Simulation summary

We ran HISS on the (110) face of CuZr2Hf (P4/mmm) (t_film = 4.4 Å) (remark: doubtful: it includes the strain energy of another functional's geometry) and found that its surface energy γ is 1.66 J/m².

When the (010) face of HgCd3SeTe3 (Cm) (t_film = 9.1 Å) is calculated with HISS, the calculated band gap is 2.13 eV.

We ran r2SCAN meta-GGA on V2Ti3HfSi4Ge2 (Pmm2) and found that its density of electronic states g(E) within roughly 0.4 eV on either side of the Fermi level is 0.609 states/eV per atom and its highest Γ-point phonon frequency of the simulation cell is 389.5 1/cm.

We ran PBEsol+DMFT on RuMnCrSb (F-43m) and found that its calculated band gap is 0.00 eV.

When Ni substituting for Pd in PdGa5 (I4/mcm) (1 in 4) is calculated with r2SCAN meta-GGA, the substitution energy E_sub is 0.43 eV.

We ran HSEsol on CuTaTi (P4/nmm) and found that its density of electronic states g(E) within roughly 0.2 eV on either side of the Fermi level is 0.735 states/eV per atom.

We ran r2SCAN+SOC on the (101) face of GaCu2Hf2 (P4/mbm) (t_film = 13.2 Å) and found that its density of electronic states g(E) within roughly 0.2 eV on either side of the Fermi level is 0.613 states/eV per atom.

When a neutral gallium vacancy defect (VGa) (site 3 of 4) in AlGa4P2As3 (P1) (30-atom supercell, referenced to the pure elements) is calculated with r2SCAN meta-GGA, the ΔEf is 4.31 eV.

When the (001) face of Ta2CuO6 (P-1) (t_film = 11.9 Å) is calculated with r2SCAN+D3(BJ)-ATM (remark: not the ground state), the ionization potential (IP) is 5.41 eV.

When MgPt2Ni (P4/mmm) is calculated with HSE06 hybrid DFT, the highest spin magnetic moment among all atomic sites is 1.325 μ_B.

We ran HSE06 hybrid DFT on the (010) face of V2Co2O7 (C2/m) (t_film = 4.2 Å) and found that its surface energy γ is 0.63 J/m².

We ran DFT (PBEsol) on Sc4FeZn3 (P4/mmm) and found that its formation enthalpy is -0.32 eV per atom.